Calculated properties

crystal, space group, system, method, remark, result
Ta3NbW4, Pmmm, "neutral Ta-site vacancy (site 2 of 2), relative to the pure elements, supercell of 32 atoms", hybrid DFT (HSE06), doubtful: it includes the strain energy of another functional's geometry, formation energy 5.48 eV
ZrNbSn2Te2Se6, Pm, -, BEEF-vdW, doubtful: it includes the strain energy of another functional's geometry, formation energy -0.56 eV/atom